Calculated properties

Compound & Space group & Method & E$_{f}$ [eV atom⁻¹] \\
\hline
LaFe$_{2}$Ge$_{2}$ & I4/mmm & r²SCAN & -0.44 \\